SevenNet-0 (machine-learned potential) predicts that monoclinic Zn4SeS3 (space group Cm) has a mixing enthalpy with respect to P63mc ZnSe and P63mc ZnS of 8.742 meV per atom.